First-principles data

With r²SCAN+rVV10 with HSE06 band edges, we obtain for cubic TiN(100) deposited on orthorhombic InBr(010) (remark: this method failed a lab check: a barrier's change between two metals on one substrate) an electron injection barrier of -0.03 eV and a hole injection barrier of 1.34 eV.
Calculations on a Pt(111) coating on Y2SiO5(−111) with r²SCAN+rVV10 with HSE06 band edges yield an electron injection barrier of 3.90 eV.